First-principles data

We ran HSE06 on Ru(Cd) in zinc-blende cadmium(II) telluride (N↑ − N↓ equivalent to 4 μB at q = 0 and 3 μB at q = -1) (remark: such values missed their lab check) and found that its Franck–Condon relaxation energy in charge state 0 after a vertical transition from charge state -1 is 0.13 eV, its dimensionless Huang–Rhys coupling constant S for the defect relaxing in charge state 0 from its charge -1 geometry is 9.6, its effective vibrational energy ħΩ of the charge 0 state along the 0/-1 configuration coordinate is 12 meV, its Franck–Condon relaxation energy in charge state -1 after a vertical transition from charge state 0 is 0.14 eV, its dimensionless Huang–Rhys coupling constant S for the defect relaxing in charge state -1 from its charge 0 geometry is 9.5 and its effective vibrational energy ħΩ of the charge -1 state along the 0/-1 configuration coordinate is 13 meV. When C(O)–P(Si) in α-quartz silicon(IV) oxide (N↑ − N↓ equivalent to 2 μB at q = +1 and 1 μB at q = 0) is calculated with r2SCAN (remark: such values missed their lab check), the Franck–Condon relaxation energy in charge state +1 after a vertical transition from charge state 0 is 1.27 eV, the dimensionless Huang–Rhys coupling constant S for the defect relaxing in charge state +1 from its charge 0 geometry is 22, the effective vibrational energy ħΩ of the charge +1 state along the +1/0 configuration coordinate is 50 meV, the Franck–Condon relaxation energy in charge state 0 after a vertical transition from charge state +1 is 1.33 eV, the dimensionless Huang–Rhys coupling constant S for the defect relaxing in charge state 0 from its charge +1 geometry is 22 and the effective vibrational energy ħΩ of the charge 0 state along the +1/0 configuration coordinate is 51 meV. When Zr on Ga's site next to a vacancy of Ga in β-Ga2O3 (C2/m) (on the Ga site with 4 O neighbours at a mean 1.84 Å and the Ga site with 4 O neighbours at a mean 1.84 Å, net spin 1 μB at charge +1 and 2 μB at charge 0, in a metastable form at charge +1) is calculated with HSE06 (remark: it has rearranged away from the named sites; one charge is never the lowest (negative U); may be a broken-symmetry spin state; its two charges lie on unlike sites; from an extrapolated curve; such values missed their lab check), the Franck–Condon relaxation energy in charge state +1 after a vertical transition from charge state 0 is 1.13 eV and the dimensionless Huang–Rhys coupling constant S for the defect relaxing in charge state +1 from its charge 0 geometry is 28. We ran r2SCAN on B on Be's site in wurtzite BeO (P63mc) (net spin 0 μB at charge -1 and 1 μB at charge -2) (remark: it has rearranged away from the named sites; one charge is never the lowest (negative U); such values missed their lab check) and found that its Franck–Condon relaxation energy in charge state -1 after a vertical transition from charge state -2 is 2.55 eV, its dimensionless Huang–Rhys coupling constant S for the defect relaxing in charge state -1 from its charge -2 geometry is 40, its effective vibrational energy ħΩ of the charge -1 state along the -1/-2 configuration coordinate is 59 meV, its effective vibrational energy ħΩ of the charge -2 state along the -1/-2 configuration coordinate is 53 meV and its full width at half maximum of the emission band at 0 K for hole capture at charge -2 is 0.74 eV. We ran r2SCAN on Mg(Al)–H(i) in corundum (aluminum(III) oxide) (N↑ − N↓ equivalent to 2 μB at q = +2 and 1 μB at q = +1) (remark: it has rearranged away from the named sites; one charge is never the lowest (negative U); one charge would lose its carrier to a band; from an extrapolated curve; such values missed their lab check) and found that its Franck–Condon relaxation energy in charge state +2 after a vertical transition from charge state +1 is 0.71 eV and its dimensionless Huang–Rhys coupling constant S for the defect relaxing in charge state +2 from its charge +1 geometry is 10. We ran HISS on a vanadium-on-Sn substitution in rutile tin(IV) oxide (N↑ − N↓ equivalent to 0 μB at q = +1 and 1 μB at q = 0) (remark: such values missed their lab check) and found that its Franck–Condon relaxation energy in charge state +1 after a vertical transition from charge state 0 is 1.00 eV, its dimensionless Huang–Rhys coupling constant S for the defect relaxing in charge state +1 from its charge 0 geometry is 27, its effective vibrational energy ħΩ of the charge +1 state along the +1/0 configuration coordinate is 31 meV, its Franck–Condon relaxation energy in charge state 0 after a vertical transition from charge state +1 is 1.43 eV, its dimensionless Huang–Rhys coupling constant S for the defect relaxing in charge state 0 from its charge +1 geometry is 42 and its effective vibrational energy ħΩ of the charge 0 state along the +1/0 configuration coordinate is 29 meV. We ran r2SCAN on V(Se) in zinc-blende ZnSe (N↑ − N↓ equivalent to 1 μB at q = +1 and 0 μB at q = 0) (remark: one charge is never the lowest (negative U); such values missed their lab check) and found that its Franck–Condon relaxation energy in charge state 0 after a vertical transition from charge state +1 is 1.25 eV. When C on O's site next to interstitial H in HfZrO4 (Pc) (on the O site with 2 Hf + 1 Zr neighbours at a mean 2.11 Å, net spin 1 μB at charge +2 and 0 μB at charge +1, in a metastable form at charge +1) is calculated with r2SCAN (remark: it has rearranged away from the named sites; one charge is never the lowest (negative U); such values missed their lab check), the Franck–Condon relaxation energy in charge state +2 after a vertical transition from charge state +1 is 1.03 eV, the dimensionless Huang–Rhys coupling constant S for the defect relaxing in charge state +2 from its charge +1 geometry is 22, the effective vibrational energy ħΩ of the charge +2 state along the +2/+1 configuration coordinate is 41 meV, the Franck–Condon relaxation energy in charge state +1 after a vertical transition from charge state +2 is 1.04 eV, the dimensionless Huang–Rhys coupling constant S for the defect relaxing in charge state +1 from its charge +2 geometry is 24 and the effective vibrational energy ħΩ of the charge +1 state along the +2/+1 configuration coordinate is 37 meV. When C on O's site in hexagonal La2O3 (P-3m1) (net spin 1 μB at charge +1 and 2 μB at charge 0, in a metastable form at charge 0) is calculated with r2SCAN (remark: one charge is never the lowest (negative U); from an extrapolated curve; such values missed their lab check), the Franck–Condon relaxation energy in charge state 0 after a vertical transition from charge state +1 is 0.95 eV and the dimensionless Huang–Rhys coupling constant S for the defect relaxing in charge state 0 from its charge +1 geometry is 39. When N on O's site next to a vacancy of Zn in InGaZnO4 (P2/m) (with its cations ordered, on the O site with 2 Ga + 2 Zn neighbours at a mean 1.99 Å, net spin 2 μB at charge +1 and 1 μB at charge 0) is calculated with HSE06 (remark: one charge is never the lowest (negative U); such values missed their lab check), the Franck–Condon relaxation energy in charge state +1 after a vertical transition from charge state 0 is 1.36 eV, the dimensionless Huang–Rhys coupling constant S for the defect relaxing in charge state +1 from its charge 0 geometry is 37, the effective vibrational energy ħΩ of the charge +1 state along the +1/0 configuration coordinate is 33 meV, the effective vibrational energy ħΩ of the charge 0 state along the +1/0 configuration coordinate is 35 meV and the full width at half maximum of the emission band at 0 K for hole capture at charge 0 is 0.53 eV. When Sb(N) in wurtzite aluminium nitride (P6_3mc) (N↑ − N↓ equivalent to 2 μB at q = +2 and 1 μB at q = +1) is calculated with DD-r2SCAN (remark: the spin is unsure; such values missed their lab check), the Franck–Condon relaxation energy in charge state +2 after a vertical transition from charge state +1 is 0.66 eV, the dimensionless Huang–Rhys coupling constant S for the defect relaxing in charge state +2 from its charge +1 geometry is 12, the effective vibrational energy ħΩ of the charge +2 state along the +2/+1 configuration coordinate is 47 meV, the Franck–Condon relaxation energy in charge state +1 after a vertical transition from charge state +2 is 0.71 eV, the dimensionless Huang–Rhys coupling constant S for the defect relaxing in charge state +1 from its charge +2 geometry is 12 and the effective vibrational energy ħΩ of the charge +1 state along the +2/+1 configuration coordinate is 49 meV. We ran DD-r2SCAN on Ti(Al) in cubic aluminium arsenide (N↑ − N↓ equivalent to 0 μB at q = +1 and 1 μB at q = 0) (remark: such values missed their lab check) and found that its Franck–Condon relaxation energy in charge state +1 after a vertical transition from charge state 0 is 0.18 eV, its dimensionless Huang–Rhys coupling constant S for the defect relaxing in charge state +1 from its charge 0 geometry is 6.3, its effective vibrational energy ħΩ of the charge +1 state along the +1/0 configuration coordinate is 26 meV, its Franck–Condon relaxation energy in charge state 0 after a vertical transition from charge state +1 is 0.18 eV, its dimensionless Huang–Rhys coupling constant S for the defect relaxing in charge state 0 from its charge +1 geometry is 6.4 and its effective vibrational energy ħΩ of the charge 0 state along the +1/0 configuration coordinate is 26 meV. When Zn(Si) in zinc-blende Si0.5Ge0.5 (chemically ordered alloy, total spin moment of 2 μ_B in the 0 charge state and 1 μ_B in the -1 charge state) is calculated with r2SCAN (remark: the spin is unsure; depends on the cell's size; such values missed their lab check), the Franck–Condon relaxation energy in charge state 0 after a vertical transition from charge state -1 is 0.02 eV, the dimensionless Huang–Rhys coupling constant S for the defect relaxing in charge state 0 from its charge -1 geometry is 1.1, the effective vibrational energy ħΩ of the charge 0 state along the 0/-1 configuration coordinate is 19 meV, the effective vibrational energy ħΩ of the charge -1 state along the 0/-1 configuration coordinate is 20 meV and the full width at half maximum of the emission band at 0 K for hole capture at charge -1 is 0.04 eV. We ran HSE06 on Mg on Si's site next to Ti on Si's site in β-Si3N4 (P63/m) (net spin 1 μB at charge -1 and 0 μB at charge -2) (remark: from an extrapolated curve; such values missed their lab check) and found that its Franck–Condon relaxation energy in charge state -1 after a vertical transition from charge state -2 is 0.77 eV and its dimensionless Huang–Rhys coupling constant S for the defect relaxing in charge state -1 from its charge -2 geometry is 10. We ran HISS on Sr(Hf)–Li(i) in monoclinic hafnium(IV) oxide (P2_1/c) (N↑ − N↓ equivalent to 0 μB at q = +1 and 1 μB at q = 0) (remark: one charge is never the lowest (negative U); from an extrapolated curve; such values missed their lab check) and found that its Franck–Condon relaxation energy in charge state +1 after a vertical transition from charge state 0 is 3.38 eV. We ran r2SCAN on As(N)–As(N) in alpha-gallium mononitride (N↑ − N↓ equivalent to 1 μB at q = +1 and 0 μB at q = 0) (remark: such values missed their lab check) and found that its Franck–Condon relaxation energy in charge state +1 after a vertical transition from charge state 0 is 0.46 eV, its dimensionless Huang–Rhys coupling constant S for the defect relaxing in charge state +1 from its charge 0 geometry is 17, its effective vibrational energy ħΩ of the charge +1 state along the +1/0 configuration coordinate is 21 meV, its Franck–Condon relaxation energy in charge state 0 after a vertical transition from charge state +1 is 0.55 eV, its dimensionless Huang–Rhys coupling constant S for the defect relaxing in charge state 0 from its charge +1 geometry is 19 and its effective vibrational energy ħΩ of the charge 0 state along the +1/0 configuration coordinate is 23 meV.